First-principles data

Si2N2O in Cmc21, B on Si's site next to O on N's site, in its lowest form at each charge by r²SCAN (remark: the pair may not be bound; not checked against measurements) → relaxation volume for q = -2, E_F at the VBM 2.9 Å^3, relaxation volume for q = -2, E_F at the CBM -18.4 Å^3, linear strain dependence of the formation energy under in-plane biaxial tension on (001), defect charge -2, Fermi level pinned at the valence band edge -167 meV/%, dE_f/dε (uniaxial stress ∥ [100], tensile ε > 0, q = -2, E_F = E_VBM) -49 meV/%
diamond-cubic Ge in Fd-3m, S on Ge's site next to a vacancy of Ge, in its lowest form at each charge by r²SCAN → relaxation volume for q = +1, E_F at the VBM -14.4 Å^3, relaxation volume for q = +1, E_F at the CBM -7.0 Å^3, min. slope of formation energy vs. (001) biaxial tensile strain across orientational variants of the defect, q = +1, E_F = VBM 60 meV/%, maximum dE_f/dε over defect orientations for biaxial tensile strain in the (001) plane, q = +1, E_F at the VBM 132 meV/%, strain sensitivity of the defect formation energy under [110] uniaxial tensile stress, signed minimum over orientations (q = +1, Fermi level at VBM) -21 meV/%, formation energy change per unit tensile strain under [110] uniaxial stress, highest value over orientations, q = +1, E_F at the valence band maximum 151 meV/%
PdAl in P213, defect pair of an aluminum monovacancy and a carbon interstitial (V_Al–C_i) by r²SCAN → ΔV_rel, 216-site supercell -1.8 Å^3, nearest defect atom–Al distance 2.06 Å, distance from the C defect atom to the center of the vacant site 1.51 Å, net atomic charge of the C defect atom from Bader analysis -1.38 e
m-zirconium dioxide, defect pair of a substitutional titanium impurity at the zirconium site and a substitutional strontium impurity at the zirconium site (Ti_Zr–Sr_Zr), in its lowest form at each charge by DD-r2SCAN (remark: the pair may not be bound; not checked against measurements) → relaxation volume for q = -3, E_F at the VBM 15.9 Å^3, relaxation volume for q = -3, E_F at the CBM 15.0 Å^3
carbon in Fd-3m, defect pair of a hydrogen interstitial and a substitutional tin atom (H_i–Sn_C), in its lowest form at each charge by HSE06 → relaxation volume for q = +1, E_F at the VBM 18.6 Å^3, relaxation volume for q = +1, E_F at the CBM 19.5 Å^3, linear strain dependence of the formation energy under in-plane biaxial tension on (001), defect charge +1, Fermi level pinned at the valence band edge -962 meV/%, strain sensitivity of the defect formation energy under [110] uniaxial tensile stress, signed minimum over orientations (q = +1, Fermi level at VBM) -533 meV/%, formation energy change per unit tensile strain under [110] uniaxial stress, highest value over orientations, q = +1, E_F at the valence band maximum -419 meV/%
rock-salt titanium mononitride, substitutional sulfur impurity at the titanium site (S_Ti) by r²SCAN (remark: not checked against measurements) → trace of the relaxation volume tensor 3.7 Å^3, dE_f/dε for biaxial strain in the (001) plane, tension positive -108 meV/%, ∂E_form/∂ε for [100] uniaxial loading with free lateral relaxation, tensile strain positive -44 meV/%
α-Al2O3 in R-3c, Hf on Al's site next to Zr on Al's site, in its lowest form at each charge by DD-r2SCAN (remark: not checked against measurements) → V_rel (q = 0) 22.6 Å^3, formation energy sensitivity to equibiaxial tensile strain in the (001) plane for the defect with charge 0, ∂E_form/∂ε -765 meV/%, formation energy change per unit tensile strain under [100] uniaxial stress, defect charge 0 -270 meV/%
HZO in Pc, defect pair of a substitutional tungsten impurity at the hafnium site and a substitutional magnesium impurity at the hafnium site (W_Hf–Mg_Hf), an ordered alloy, in its lowest form at each charge by r²SCAN (remark: not checked against measurements) → V_rel (q = 0) -3.2 Å^3, formation energy sensitivity to equibiaxial tensile strain in the (001) plane for the defect with charge 0, ∂E_form/∂ε 57 meV/%, formation energy change per unit tensile strain under [100] uniaxial stress, defect charge 0 5 meV/%
rock-salt TiC in Fm-3m, Be on Ti's site by r²SCAN (remark: not checked against measurements) → trace of the relaxation volume tensor -1.2 Å^3, dE_f/dε for biaxial strain in the (001) plane, tension positive 29 meV/%, ∂E_form/∂ε for [100] uniaxial loading with free lateral relaxation, tensile strain positive 12 meV/%
alpha-quartz silicon dioxide in P3221, defect pair of a substitutional magnesium impurity at the silicon site and a substitutional magnesium impurity at the silicon site (Mg_Si–Mg_Si), in its lowest form at each charge by DD-r2SCAN (remark: depends on the cell's size; not checked against measurements) → relaxation volume for q = -1, E_F at the VBM 28.9 Å^3, relaxation volume for q = -1, E_F at the CBM 8.2 Å^3
monoclinic hafnia, defect pair of a substitutional tantalum impurity at the hafnium site and a substitutional aluminum impurity at the hafnium site (Ta_Hf–Al_Hf), in its lowest form at each charge by DD-r2SCAN (remark: not checked against measurements) → relaxation volume for q = -1, E_F at the VBM -4.3 Å^3, relaxation volume for q = -1, E_F at the CBM -5.5 Å^3
Al3Sc in Pm-3m, interstitial Br, most stable site, Br takes a site of Al and pushes that atom out, Br next to 9 Al and 4 Sc, host Al displaced off the lattice sites by r²SCAN (remark: rough, from a coarse k-mesh) → trace of the relaxation volume tensor 37.2 Å^3